Simulation summary

| compound | space group | theory | result |
|---|---|---|---|
| NiIr | R-3m | r²SCAN | mean Bader basin volume (Ni) 10.2 Å³; mean Bader basin volume (Ir) 15.2 Å³ |
| MnFeAlB2 | Amm2 | r²SCAN | mean Bader basin volume (Mn) 11.1 Å³; mean Bader basin volume (Fe) 11.5 Å³; mean Bader basin volume (Al) 6.5 Å³; mean Bader basin volume (B) 8.4 Å³ |